LDA+U predicts that rhombohedral CaIn2TiO6 (space group No. 146) (under 9 GPa pressure) has a calculated band gap of 2.92 eV.